Computed values

Task: estimate the HSE06 result for Ge on Te's site in zinc-blende CdTe (F-43m) (with the pure elements as reservoirs) (remark: not checked against measurements).
Answer: defect formation energy E^f for a mid-gap Fermi level 3.35 eV, equilibrium charge state for a mid-gap Fermi level -1 e, formation energy in the +4 charge state with the Fermi level at the valence band maximum 2.37 eV, formation energy in the +2 charge state with the Fermi level at the valence band maximum 2.51 eV, formation energy in the 0 charge state with the Fermi level at the valence band maximum 3.40 eV and formation energy in the -1 charge state with the Fermi level at the valence band maximum 4.14 eV

Q: What does r²SCAN+rVV10 with HSE06 band edges give for substitutional chromium on the magnesium site in cubic Mg3CdTe4 (P-43m, no. 215) (ordered structure, atoms exchanged with the bulk elements) (remark: not checked against measurements)?
A: The defect formation energy E^f for a mid-gap Fermi level is 2.21 eV and the equilibrium charge state for a mid-gap Fermi level is 0.00 e.